* monoclinic hafnium oxide, vacancy-tin pair (V_Hf–Sn_Hf), in the lowest form on its migration path: DFT (r2SCAN) (remark: a rival form or path lies close; not checked against measurements) min eig(P_ij), elastic dipole tensor, q = -4, E_F − E_VBM = 0 (positive for expansion) 5.8 eV, middle eigenvalue of the elastic dipole tensor, charge state -4, E_F at the valence band maximum (positive for lattice expansion) 9.2 eV, largest elastic dipole eigenvalue at charge -4, Fermi energy at the valence-band maximum (positive if the lattice expands) 23.9 eV